DFT (r2SCAN) predicts that rhombohedral LuAlO3 in R3c has a calculated E_gap of 6.07 eV.

PBE+D3(BJ) predicts that neutral Vac_Al (site 1 of 2) in rhombohedral GaAlAs2 in R3m (32-atom cell, μ_i = μ_i(pure element)) (remark: doubtful: it includes the strain energy of another functional's geometry) has an E_form of 3.80 eV.